First-principles data

Lu₅Ge₃(0001) surface [P6₃/mcm] | r²SCAN | work function 2.6 eV
YCoNi(1 2 1) surface [Imma] | r²SCAN | work function 3.4 eV